DFT results

According to AM05, Ag substituting for Cd in CdGa2GeN4 in I-4 (under +1.5% of biaxial strain in the (001) plane, 1 in 4) (remark: doubtful) has a total magnetization of the cell of 0.333 μ_B and a largest local spin magnetic moment μ_spin of 0.085 μ_B.